Relaxed structures from a DFT study of CH2 adsorbed on Rh(111) precovered with 6.0 Cl per nm²

They can include metastable forms and reference structures, such as a clean host or a free molecule. Learned potentials proposed many of the starting structures, and made any amorphous part.

A slab (CCl6H2Rh64), relaxed in rev-vdW-DF2 with the first 32 atoms held:
73
Lattice="10.7803 0 0 -5.3901 9.336 0 0 0 22.5" pbc="T T F"
Rh 0 1.556 6
Rh 2.695 1.556 6
Rh 5.39 1.556 6
Rh 8.085 1.556 6
Rh -1.347 3.89 6
Rh 1.347 3.89 6
Rh 4.043 3.89 6
Rh 6.738 3.89 6
Rh -2.695 6.224 6
Rh 0 6.224 6
Rh 2.695 6.224 6
Rh 5.39 6.224 6
Rh -4.043 8.558 6
Rh -1.348 8.558 6
Rh 1.348 8.558 6
Rh 4.043 8.558 6
Rh 1.347 0.778 8.2
Rh 4.043 0.778 8.2
Rh 6.738 0.778 8.2
Rh 9.433 0.778 8.2
Rh 0 3.112 8.2
Rh 2.695 3.112 8.2
Rh 5.39 3.112 8.2
Rh 8.085 3.112 8.2
Rh -1.347 5.446 8.2
Rh 1.347 5.446 8.2
Rh 4.043 5.446 8.2
Rh 6.738 5.446 8.2
Rh -2.695 7.78 8.2
Rh 0 7.78 8.2
Rh 2.695 7.78 8.2
Rh 5.39 7.78 8.2
Rh 0.001 0.003 10.358
Rh 2.685 0.003 10.381
Rh 5.395 0.016 10.405
Rh 1.359 2.32 10.424
Rh 4.031 2.329 10.375
Rh 6.742 2.327 10.372
Rh -1.341 2.353 10.368
Rh 0.003 4.669 10.358
Rh 2.709 4.665 10.398
Rh 5.386 4.683 10.369
Rh 8.081 4.669 10.365
Rh -4.024 7.004 10.368
Rh -1.342 7.022 10.374
Rh 1.333 6.995 10.372
Rh 4.035 7.004 10.36
Rh 2.702 9.33 10.383
Rh 5.426 1.548 12.545
Rh 8.084 1.563 12.547
Rh -1.348 3.891 12.523
Rh 4.051 3.932 12.528
Rh 6.751 3.912 12.517
Rh -2.7 6.232 12.527
Rh 0.011 6.221 12.528
Rh 5.395 6.218 12.534
Rh -4.039 8.566 12.522
Rh -1.363 8.587 12.544
Rh 4.037 8.551 12.508
Rh -0.05 1.574 12.558
Rh 1.371 3.883 12.588
Rh 2.664 6.22 12.579
Rh 1.333 8.554 12.568
Rh 2.64 1.586 12.834
C 1.943 2.927 14.241
Cl 5.513 3.18 14.423
Cl -1.417 5.457 14.419
Cl 5.49 7.675 14.424
Cl 3.48 0.184 14.631
Cl 9.326 1.533 14.565
Cl 1.932 7.378 14.554
H 2.736 3.389 14.849
H 1.139 2.519 14.873

A slab (CCl6H2Rh64), relaxed in rev-vdW-DF2 with the first 32 atoms held:
73
Lattice="10.7803 0 0 -5.3901 9.336 0 0 0 22.5" pbc="T T F"
Rh 0 1.556 6
Rh 2.695 1.556 6
Rh 5.39 1.556 6
Rh 8.085 1.556 6
Rh -1.347 3.89 6
Rh 1.347 3.89 6
Rh 4.043 3.89 6
Rh 6.738 3.89 6
Rh -2.695 6.224 6
Rh 0 6.224 6
Rh 2.695 6.224 6
Rh 5.39 6.224 6
Rh -4.043 8.558 6
Rh -1.348 8.558 6
Rh 1.348 8.558 6
Rh 4.043 8.558 6
Rh 1.347 0.778 8.2
Rh 4.043 0.778 8.2
Rh 6.738 0.778 8.2
Rh 9.433 0.778 8.2
Rh 0 3.112 8.2
Rh 2.695 3.112 8.2
Rh 5.39 3.112 8.2
Rh 8.085 3.112 8.2
Rh -1.347 5.446 8.2
Rh 1.347 5.446 8.2
Rh 4.043 5.446 8.2
Rh 6.738 5.446 8.2
Rh -2.695 7.78 8.2
Rh 0 7.78 8.2
Rh 2.695 7.78 8.2
Rh 5.39 7.78 8.2
Rh 0.001 0.015 10.361
Rh 1.353 2.347 10.403
Rh 4.048 2.324 10.38
Rh 6.726 2.335 10.359
Rh 9.418 2.337 10.37
Rh -2.693 4.663 10.416
Rh -0.008 4.673 10.37
Rh 2.697 4.659 10.369
Rh 5.394 4.685 10.368
Rh -4.03 6.998 10.364
Rh -1.317 7.017 10.399
Rh 1.339 7.019 10.374
Rh 4.028 6.994 10.368
Rh -2.715 9.326 10.382
Rh -0.011 9.334 10.367
Rh 2.702 9.327 10.362
Rh 5.377 1.548 12.511
Rh 8.082 1.546 12.519
Rh 1.386 3.877 12.532
Rh 2.704 6.234 12.523
Rh 5.383 6.224 12.523
Rh -4.076 8.584 12.52
Rh 1.366 8.553 12.528
Rh 4.028 8.557 12.521
Rh -0.018 1.565 12.555
Rh 2.671 1.567 12.554
Rh -1.382 3.842 12.563
Rh 4.054 3.899 12.553
Rh 6.721 3.914 12.57
Rh -2.707 6.19 12.558
Rh -0.016 6.231 12.68
Rh -1.397 8.565 12.735
C -1.355 6.972 13.973
H -2.4 6.422 14.295
Cl 6.898 0.647 14.441
Cl 5.337 7.822 14.424
Cl 1.543 5.455 14.467
Cl 3.33 0.647 14.62
Cl -0.648 2.697 14.557
Cl 5.365 3.89 14.552
H -0.967 7.159 14.989

A slab (CCl6H2Rh64), relaxed in rev-vdW-DF2 with the first 32 atoms held:
73
Lattice="10.7803 0 0 -5.3901 9.336 0 0 0 22.5" pbc="T T F"
Rh 0 1.556 6
Rh 2.695 1.556 6
Rh 5.39 1.556 6
Rh 8.085 1.556 6
Rh -1.347 3.89 6
Rh 1.347 3.89 6
Rh 4.043 3.89 6
Rh 6.738 3.89 6
Rh -2.695 6.224 6
Rh 0 6.224 6
Rh 2.695 6.224 6
Rh 5.39 6.224 6
Rh -4.043 8.558 6
Rh -1.348 8.558 6
Rh 1.348 8.558 6
Rh 4.043 8.558 6
Rh 1.347 0.778 8.2
Rh 4.043 0.778 8.2
Rh 6.738 0.778 8.2
Rh 9.433 0.778 8.2
Rh 0 3.112 8.2
Rh 2.695 3.112 8.2
Rh 5.39 3.112 8.2
Rh 8.085 3.112 8.2
Rh -1.347 5.446 8.2
Rh 1.347 5.446 8.2
Rh 4.043 5.446 8.2
Rh 6.738 5.446 8.2
Rh -2.695 7.78 8.2
Rh 0 7.78 8.2
Rh 2.695 7.78 8.2
Rh 5.39 7.78 8.2
Rh 8.08 0.006 10.349
Rh 5.403 0.018 10.36
Rh 10.774 0.007 10.379
Rh 1.346 2.335 10.35
Rh 4.027 2.324 10.392
Rh 6.733 2.334 10.423
Rh 9.424 2.332 10.356
Rh -0.001 4.679 10.351
Rh 2.695 4.659 10.408
Rh 5.378 4.667 10.367
Rh 8.081 4.66 10.375
Rh -4.046 7.016 10.38
Rh -1.344 6.993 10.403
Rh 1.353 7.006 10.351
Rh 4.048 7.002 10.418
Rh -2.69 9.331 10.358
Rh 2.663 1.532 12.541
Rh -0.018 1.556 12.496
Rh -1.368 3.904 12.53
Rh 1.355 3.887 12.525
Rh 6.758 3.881 12.538
Rh -2.665 6.231 12.544
Rh -1.348 8.522 12.53
Rh 8.085 1.55 12.569
Rh 4.011 3.888 12.564
Rh 0.012 6.225 12.559
Rh 2.705 6.232 12.567
Rh 5.371 6.255 12.557
Rh -4.034 8.556 12.552
Rh 1.327 8.571 12.569
Rh 4.018 8.552 12.566
Rh 5.368 1.583 12.758
C 0.056 9.299 13.952
H -0.959 8.825 14.322
Cl -0.068 3.249 14.405
Cl 6.791 5.55 14.412
Cl 1.819 0.39 14.559
Cl 8.794 0.369 14.562
Cl 4.628 2.913 14.632
Cl 1.42 6.309 14.563
H 5.979 0.075 14.912

A slab (CCl6H2Rh64), relaxed in rev-vdW-DF2 with the first 32 atoms held:
73
Lattice="10.7803 0 0 -5.3901 9.336 0 0 0 22.5" pbc="T T F"
Rh 0 1.556 6
Rh 2.695 1.556 6
Rh 5.39 1.556 6
Rh 8.085 1.556 6
Rh -1.347 3.89 6
Rh 1.347 3.89 6
Rh 4.043 3.89 6
Rh 6.738 3.89 6
Rh -2.695 6.224 6
Rh 0 6.224 6
Rh 2.695 6.224 6
Rh 5.39 6.224 6
Rh -4.043 8.558 6
Rh -1.348 8.558 6
Rh 1.348 8.558 6
Rh 4.043 8.558 6
Rh 1.347 0.778 8.2
Rh 4.043 0.778 8.2
Rh 6.738 0.778 8.2
Rh 9.433 0.778 8.2
Rh 0 3.112 8.2
Rh 2.695 3.112 8.2
Rh 5.39 3.112 8.2
Rh 8.085 3.112 8.2
Rh -1.347 5.446 8.2
Rh 1.347 5.446 8.2
Rh 4.043 5.446 8.2
Rh 6.738 5.446 8.2
Rh -2.695 7.78 8.2
Rh 0 7.78 8.2
Rh 2.695 7.78 8.2
Rh 5.39 7.78 8.2
Rh 2.697 0.017 10.386
Rh 8.078 0.01 10.363
Rh 1.336 2.325 10.367
Rh 4.053 2.322 10.363
Rh 6.759 2.339 10.396
Rh -1.357 2.353 10.379
Rh 5.378 4.649 10.371
Rh -2.7 4.683 10.394
Rh 0.002 4.666 10.367
Rh 2.695 4.673 10.369
Rh -4.041 7.003 10.358
Rh -1.354 7.007 10.367
Rh 1.328 6.998 10.372
Rh 4.049 7.001 10.37
Rh -0.011 9.317 10.415
Rh 5.385 9.326 10.399
Rh 2.661 1.561 12.522
Rh -1.343 3.917 12.549
Rh 1.335 3.896 12.511
Rh 4.043 3.882 12.531
Rh 2.693 6.201 12.521
Rh -2.704 6.25 12.502
Rh 1.355 8.54 12.531
Rh 4.068 8.532 12.525
Rh -4.078 8.579 12.546
Rh 5.42 1.543 12.593
Rh -0.016 1.557 12.559
Rh 8.088 1.598 12.569
Rh 6.706 3.871 12.576
Rh 0.008 6.215 12.551
Rh 5.382 6.197 12.551
Rh -1.296 8.621 12.769
C 4.947 0.488 14.219
Cl 2.611 3.118 14.427
Cl 2.694 7.636 14.429
Cl -0.696 5.117 14.549
Cl -2.868 7.846 14.454
Cl 9.458 1.489 14.553
Cl 5.949 4.979 14.552
H 5.745 0.002 14.802
H 4.199 0.95 14.881

A slab (Cl6Rh64), relaxed in rev-vdW-DF2 with the first 32 atoms held:
70
Lattice="10.7803 0 0 -5.3901 9.336 0 0 0 22.5" pbc="T T F"
Rh 0 1.556 6
Rh 2.695 1.556 6
Rh 5.39 1.556 6
Rh 8.085 1.556 6
Rh -1.347 3.89 6
Rh 1.347 3.89 6
Rh 4.043 3.89 6
Rh 6.738 3.89 6
Rh -2.695 6.224 6
Rh 0 6.224 6
Rh 2.695 6.224 6
Rh 5.39 6.224 6
Rh -4.043 8.558 6
Rh -1.348 8.558 6
Rh 1.348 8.558 6
Rh 4.043 8.558 6
Rh 1.347 0.778 8.2
Rh 4.043 0.778 8.2
Rh 6.738 0.778 8.2
Rh 9.433 0.778 8.2
Rh 0 3.112 8.2
Rh 2.695 3.112 8.2
Rh 5.39 3.112 8.2
Rh 8.085 3.112 8.2
Rh -1.347 5.446 8.2
Rh 1.347 5.446 8.2
Rh 4.043 5.446 8.2
Rh 6.738 5.446 8.2
Rh -2.695 7.78 8.2
Rh 0 7.78 8.2
Rh 2.695 7.78 8.2
Rh 5.39 7.78 8.2
Rh 5.399 0.011 10.405
Rh 10.775 0 10.361
Rh 1.349 2.32 10.401
Rh 4.035 2.334 10.369
Rh 6.742 2.325 10.377
Rh -1.345 2.35 10.373
Rh 0.005 4.669 10.355
Rh 2.712 4.674 10.401
Rh 5.387 4.681 10.373
Rh 8.075 4.663 10.369
Rh -4.031 6.997 10.368
Rh -1.347 7.018 10.372
Rh 1.332 6.998 10.375
Rh 4.038 7.007 10.361
Rh -2.706 9.334 10.376
Rh 2.704 9.33 10.389
Rh 5.422 1.546 12.537
Rh -1.341 3.891 12.527
Rh 1.373 3.876 12.513
Rh 6.743 3.908 12.529
Rh -2.703 6.225 12.528
Rh 0.002 6.228 12.529
Rh 5.388 6.211 12.534
Rh -4.039 8.555 12.525
Rh 4.037 8.556 12.512
Rh 2.657 1.55 12.578
Rh -0.008 1.599 12.578
Rh 8.092 1.567 12.561
Rh 4.012 3.921 12.559
Rh 2.656 6.206 12.583
Rh -1.364 8.572 12.562
Rh 1.333 8.555 12.571
Cl 5.423 3.213 14.408
Cl -1.406 5.47 14.419
Cl 5.496 7.669 14.422
Cl 9.399 1.566 14.55
Cl 3.368 0.371 14.552
Cl 1.962 7.398 14.552
